Formula & Space group & Case & Theory & Remark & Result & experimental value \\
\hline
In2 O5 Si1 & Pnma & in the unit cell of Y$_2$SiO$_5$ & r2SCAN & doubtful & hole effective mass (harmonic mean over directions) 4.001 m0 & - \\
F3 Ga2 & C2/m & at 4 GPa & r2SCAN & - & hole effective mass (harmonic mean over directions) 1.381 m0 & - \\
Cd1 F6 Pt1 & P$\bar{3}$1c & - & r2SCAN & doubtful & hole effective mass (harmonic mean over directions) 6.182 m0 & - \\
C$_3$H$_9$ClSn & P2$_1$/m & - & r2SCAN+D3(BJ) & doubtful & hole effective mass (harmonic mean over directions) 3.161 m0 & - \\
YCr2AlO6 & R3 & - & r2SCAN+rVV10 & doubtful & hole effective mass (harmonic mean over directions) 5.442 m0 & - \\
Pb5 Se4 Te1 & R3m & - & BEEF-vdW & - & hole effective mass (harmonic mean over directions) 1.885 m0 & - \\
C$_3$H$_7$NO$_2$ & P$\bar{1}$ & - & r2SCAN+D3(BJ) & doubtful: two programs disagree under rVV10 & hole effective mass (harmonic mean over directions) 7.659 m0 & - \\
chalcopyrite zinc silicon phosphide & - & - & PBEsol & - & hole effective mass (harmonic mean over directions) 0.269 m0 & hole mass 0.4 m_e \\
C$_{15}$H$_7$Cl$_2$N$_4$O$_2$ & P2$_1$/c & - & rVV10 & doubtful: the gap is so narrow that the bands may be inverted & hole effective mass (harmonic mean over directions) 1.034 m0 & - \\
In1 N5 Sc4 & I4/m & (001) biaxial strain, ε$_∥$ = +1.5%, ε$_⊥$ = 0 & r2SCAN & - & hole effective mass (harmonic mean over directions) 0.448 m0; E$_{strain}$ 7.175 meV/atom; mean in-plane stress σ$_∥$ (positive = tensile) 6.714 GPa & - \\
C$_{16}$H$_4$F$_6$P$_2$Se$_2$ & P$\bar{1}$ & at 6 GPa & r2SCAN+D3(BJ) & doubtful: the cell isn't fully relaxed & hole effective mass (harmonic mean over directions) 1.373 m0 & - \\
Hg1 N3 Na1 O6 & R3 & - & AM05 & doubtful & hole effective mass (harmonic mean over directions) 2.032 m0 & - \\